Computed values

Ir2BaAs2 [C2/c] was studied in DFT (r2SCAN), where its Vzz(Ir) equals 14.0 ×10²¹ V/m² and its η of the EFG at Ir equals 0.94. Within DFT (r2SCAN), Al3Ir2NiHf2Sc [Amm2] is found to have a Vzz(Ir) of 39.5 ×10²¹ V/m², a η of the EFG at Ir of 0.05, an abs(CQ) for Ir of 779 MHz and a max. NQR freq. (Ir) of 390 MHz. Zn2La13 [P-1] was studied in DFT (r2SCAN), where its Vzz(Zn) equals -0.67 ×10²¹ V/m², its η of the EFG at Zn equals 0.94, its abs(CQ) for Zn equals 1.97 MHz and its max. NQR freq. (Zn) equals 0.526 MHz. PtNiY [P-62m] was studied in DFT (r2SCAN), where its Vzz(Pt) equals -18.4 ×10²¹ V/m² and its η of the EFG at Pt equals 0.35. Ti6PtSb2 [P-62m] was studied in DFT (r2SCAN), where its Vzz(Pt) equals 35.2 ×10²¹ V/m² and its η of the EFG at Pt equals 0.00. Within DFT (r2SCAN), La2Pd6Au [P-3m1] is found to have a Vzz(La) of 0.92 ×10²¹ V/m², an abs(CQ) for La of 4.58 MHz and a max. NQR freq. (La) of 0.982 MHz. CdHgF5 [C2/c] was studied in DFT (r2SCAN), where its Vzz(Hg) equals -12.5 ×10²¹ V/m², its η of the EFG at Hg equals 0.24, its abs(CQ) for Hg equals 117 MHz and its max. NQR freq. (Hg) equals 58.9 MHz. YLaSb [P4/nmm] was studied in r²SCAN+rVV10, where its Vzz(La) equals -4.49 ×10²¹ V/m², its η of the EFG at La equals 0.00, its abs(CQ) for La equals 22.4 MHz and its max. NQR freq. (La) equals 4.79 MHz. Within r²SCAN+rVV10, La2CaN [R-3m] is found to have a Vzz(Ca) of -1.40 ×10²¹ V/m², a η of the EFG at Ca of 0.00, an abs(CQ) for Ca of 1.38 MHz, a max. NQR freq. (Ca) of 0.296 MHz, a Vzz(La) of 0.04 ×10²¹ V/m² and a Vzz(N) of -0.11 ×10²¹ V/m². Hf2MoAu [P4/mmm] was studied in DFT (r2SCAN), where its Vzz(Au) equals -24.9 ×10²¹ V/m², its η of the EFG at Au equals 0.00, its abs(CQ) for Au equals 330 MHz and its max. NQR freq. (Au) equals 165 MHz. Zn15Ir [P-6m2] was studied in DFT (r2SCAN), where its Vzz(Ir) equals -2.74 ×10²¹ V/m², its η of the EFG at Ir equals 0.00, its abs(CQ) for Ir equals 54.1 MHz and its max. NQR freq. (Ir) equals 27.0 MHz. Within DFT (r2SCAN), AlTiPt2 [Pmmn] is found to have a Vzz(Pt) of 2.01 ×10²¹ V/m² and a η of the EFG at Pt of 0.45. PtPd3La2Si4 [P-4m2] was studied in DFT (r2SCAN), where its Vzz(Pt) equals -6.61 ×10²¹ V/m² and its η of the EFG at Pt equals 0.00. Within DFT (r2SCAN), GaPtRuNb [I-4m2] is found to have a Vzz(Pt) of 4.11 ×10²¹ V/m² and a η of the EFG at Pt of 0.00. IrFe3Ta2 [P63/mmc] was studied in DFT (r2SCAN), where its Vzz(Ir) equals 2.64 ×10²¹ V/m², its η of the EFG at Ir equals 0.00, its abs(CQ) for Ir equals 52.1 MHz and its max. NQR freq. (Ir) equals 26.1 MHz. Within r²SCAN+rVV10, ThAuTlTe3 [Cmcm] is found to have a Vzz(Au) of -4.22 ×10²¹ V/m², a η of the EFG at Au of 0.22, an abs(CQ) for Au of 55.8 MHz and a max. NQR freq. (Au) of 28.1 MHz. AlAuZr [Pnma] was studied in DFT (r2SCAN), where its Vzz(Au) equals 12.6 ×10²¹ V/m² and its η of the EFG at Au equals 0.27. Within DFT (r2SCAN), Sr3AuZn [Pmmn] is found to have a Vzz(Au) of 14.3 ×10²¹ V/m², a η of the EFG at Au of 0.57, an abs(CQ) for Au of 189 MHz and a max. NQR freq. (Au) of 99.4 MHz. Within DFT (r2SCAN), BaMg2NiGa [P4/mmm] is found to have a Vzz(Ba) of 0.50 ×10²¹ V/m², a η of the EFG at Ba of 0.00, an abs(CQ) for Ba of 2.88 MHz, a max. NQR freq. (Ba) of 1.44 MHz, a Vzz(Mg) of -3.61 ×10²¹ V/m² and a η of the EFG at Mg of 0.25. Within DFT (r2SCAN), InIr2Mg2Sc5 [P4/mbm] is found to have a Vzz(Ir) of 20.5 ×10²¹ V/m² and a η of the EFG at Ir of 0.67. IrLa2CaSr [P4/mmm] was studied in DFT (r2SCAN), where its Vzz(La) equals -7.36 ×10²¹ V/m², its η of the EFG at La equals 0.44, its abs(CQ) for La equals 36.7 MHz and its max. NQR freq. (La) equals 7.70 MHz. Within DFT (r2SCAN), Ga3PtLa2 [Pmm2] is found to have a Vzz(Pt) of 44.3 ×10²¹ V/m² and a η of the EFG at Pt of 0.44. Within DFT (r2SCAN), In4IrY [Pmma] is found to have a Vzz(Ir) of -7.76 ×10²¹ V/m², a η of the EFG at Ir of 0.03, an abs(CQ) for Ir of 153 MHz and a max. NQR freq. (Ir) of 76.5 MHz. Within DFT (r2SCAN), BiRhBa4 [C2/c] is found to have a Vzz(Rh) of 6.21 ×10²¹ V/m², a η of the EFG at Rh of 0.15, a Vzz(Bi) of 16.0 ×10²¹ V/m², a η of the EFG at Bi of 0.62, an abs(CQ) for Bi of 164 MHz and a max. NQR freq. (Bi) of 26.4 MHz. Within DFT (r2SCAN), Ga3Pt4HfSr2 [P-4m2] is found to have a Vzz(Hf) of 9.60 ×10²¹ V/m². Within DFT (r2SCAN), Pt6IrRh2 [P-1] is found to have a Vzz(Ir) of 0.81 ×10²¹ V/m², a η of the EFG at Ir of 0.54, an abs(CQ) for Ir of 15.9 MHz and a max. NQR freq. (Ir) of 8.35 MHz. Al3HfSc5 [P63/mcm] was studied in DFT (r2SCAN), where its Vzz(Hf) equals -11.8 ×10²¹ V/m², its η of the EFG at Hf equals 0.00, its abs(CQ) for Hf equals 959 MHz, its max. NQR freq. (Hf) equals 206 MHz, its Vzz(Al) equals 0.80 ×10²¹ V/m² and its η of the EFG at Al equals 0.02. Within DFT (r2SCAN), CaLaC [C2/m] is found to have a Vzz(Ca) of -0.28 ×10²¹ V/m², a η of the EFG at Ca of 0.04, an abs(CQ) for Ca of 0.280 MHz, a max. NQR freq. (Ca) of 0.060 MHz, a Vzz(La) of -12.1 ×10²¹ V/m² and a η of the EFG at La of 0.27. Cs2HgZn2H6 [P-1] was studied in DFT (r2SCAN), where its Vzz(Hg) equals 5.27 ×10²¹ V/m² and its η of the EFG at Hg equals 0.71. CuPtMg2 [P4/mmm] was studied in DFT (r2SCAN), where its Vzz(Pt) equals -10.6 ×10²¹ V/m² and its η of the EFG at Pt equals 0.00. Within DFT (r2SCAN), Ca4IrGa3 [Pmm2] is found to have a Vzz(Ir) of -16.1 ×10²¹ V/m², a η of the EFG at Ir of 0.87, an abs(CQ) for Ir of 317 MHz and a max. NQR freq. (Ir) of 178 MHz. Within DFT (r2SCAN), Ag3PtY4 [Pmm2] is found to have a Vzz(Pt) of -20.3 ×10²¹ V/m² and a η of the EFG at Pt of 0.07.